{"compound": "rhombohedral Al2CO", "space_group": "#160", "system": "keeping the Ga2CO lattice", "method": "SevenNet-l3i5 (machine-learned potential)", "remark": "without LO-TO splitting", "highest optical phonon frequency at Γ [cm⁻¹]": 728}
{"compound": "orthorhombic AsGaInSb", "space_group": "#25", "method": "DFT (PBEsol)", "remark": "without LO-TO splitting", "highest optical phonon frequency at Γ [cm⁻¹]": 223}
{"compound": "rhombohedral BInSb2", "space_group": "#160", "method": "rSCAN", "DOS within ~0.2 eV of EF [states/eV per atom]": 0.137}
{"compound": "4H-SZn", "space_group": "#186", "system": "+1.6% (0001) biaxial strain", "method": "HSE03", "theoretical bandgap [eV]": 3.14, "measured": "unstrained SZn (4H, P63mc): band gap 3.85 eV"}